First-principles data

crystal & case & theory & remark & ΔE$_{des}$ of the etch product [eV] \\
\hline
GaF3(01-12) at its fivefold site & reaction Ga(OiPr)2* + F* → Ga vacancy + GaF(OiPr)2(g) at a top Ga atom (originally bonded to 5 F), 2.01 nm² cell & r2SCAN+rVV10 & not checked against measurements; a state may be metastable & 5.04 \\